DFT results

| crystal | symmetry | theory | remark | magnetization M [μB per atom] |
|---|---|---|---|---|
| Ti5Hg4 | P4/nmm | DFT-r2SCAN | - | 0.00 |
| Al3NbO4(PO4)2 | No. 2 | DFT-r2SCAN | - | 0.00 |
| RbPb2I4Br | No. 12 | vdW-DF3-opt2 | - | 0.00 |
| TlIn5Hf2(BO3)8 | No. 148 | DFT-r2SCAN | - | 0.00 |
| Cs2YBiS4 | P2/c | r2SCAN+rVV10 | - | 0.00 |
| Sr3Y8AgF32 | No. 8 | r2SCAN0 | the magnetic order is undecided | 0.02 |
| ZnZr8N4 | I4/m | DFT-r2SCAN | - | 0.00 |
| Bi2Se2S | No. 166 | r2SCAN+rVV10 | - | 0.00 |
| K2Zn2Ga7P9 | No. 44 | r2SCAN+rVV10 | - | 0.00 |
| Rb2Cu3O4 | C2/m | r2SCAN+U+rVV10 | - | 0.00 |
| Zr23Sn8RuO64 | P-42m | DFT-r2SCAN | - | 0.00 |
| Ti5CuAl3 | No. 193 | DFT-r2SCAN | - | 0.00 |